Simulation summary

With r2SCAN molecular dynamics, we obtain for one impact of a neutral 14.3 eV Xe atom on bare Pt(111) (incident at 45° from the normal, on a line that passes 1.53 Å from Pt at the top and 1.54 Å from Pt at the top, slab at 0 K, depths below the host's highest atom, negative above it) (remark: one trajectory, not a mean) a depth of the incident particle at 86.7 fs of -1.77 Å, a depth of the incident particle at 90.3 fs of -1.72 Å, a depth of the incident particle at 128.8 fs of -1.83 Å, a depth of the incident particle at 184.9 fs of -2.82 Å, a depth of the incident particle at 239.8 fs of -3.90 Å and a depth of the incident particle at 276.5 fs of -4.62 Å.

Calculations on one impact of a neutral 8 eV He atom on bare W(100) (incident along the normal, on a line that passes 1.41 Å from W at the top and 1.74 Å from W at the top, slab at 0 K, depths below the host's highest atom, negative above it) with r2SCAN molecular dynamics (remark: one trajectory, not a mean) yield a depth of the incident particle at 24.2 fs of 0.12 Å, a depth of the incident particle at 27.3 fs of -0.07 Å, a depth of the incident particle at 36.1 fs of -1.18 Å, a depth of the incident particle at 39.7 fs of -1.75 Å, a depth of the incident particle at 43.2 fs of -2.32 Å and a depth of the incident particle at 50 fs of -3.46 Å.

Calculations on one impact of a neutral 15 eV Ar atom on Si(100)-(2×1) surface with all dimers doubly occupied by Cl (one per dimer atom) (incident along the normal, aimed at a point 0.1 Å from the highest atom, which is Cl, on a line that passes 0.10 Å from Cl 1.9 Å above the top and 0.67 Å from Si at the top, slab at 0 K, depths below the host's highest atom, negative above it) with r2SCAN molecular dynamics (remark: one trajectory, not a mean) yield a depth of the incident particle at 1.3 fs of -5.63 Å, a depth of the incident particle at 8.9 fs of -4.98 Å, a depth of the incident particle at 16.6 fs of -4.33 Å, a depth of the incident particle at 25.1 fs of -3.70 Å, a depth of the incident particle at 29.6 fs of -3.46 Å and a depth of the incident particle at 62.1 fs of -3.52 Å.